Calculated properties

Within N12, Nb substituting for Cu in L12 PdCu3 (Pm-3m) (1 in 24) is found to have a density of states within about 0.4 eV of the Fermi energy of 0.303 states/eV per atom. Within r2SCAN, a phosphorus-on-nitrogen substitution in K₂N₂F (P1̄, No. 2) (1 in every 14 substituted) is found to have an energy of substitution of 0.4 eV.